Simulation summary

α-cristobalite SiO2(101) with a single-silanol density of 4.9 nm⁻², band of the antisymmetric Si-C stretch of CH3 bonded to Si (mixed with the rock of CH3 bonded to Si; skeletal bend at Si bonded to two C, N and O; one mode per cell) at the reacting site after the step O-H* + SiMe2(NMe2)2 → O-SiMe2(NMe2)* + HNMe2, cell covering 1.6 square nanometres
functional: r2SCAN+rVV10
remark: not checked against measurements; the product may have lower forms
infrared intensity I⊥ (per cell, field perpendicular to the surface plane): 8.8 km/mol